DFT results

formula & space group & measured & functional & remark & total magnetic moment per atom [Bohr magnetons per atom] \\
\hline
Mn$_2$STe & P3m1 & - & PBEsol & not the ground state & 2.39 \\
cubic FeBiO$_3$ & - & FeBiO3 (perovskite): saturation moment per atom = 0.01 μB (in a saturating field, 5 K, weak ferromagnetism of canted antiferromagnet, epitaxial film, SQUID magnetometry) & PBE & - & 0.54 \\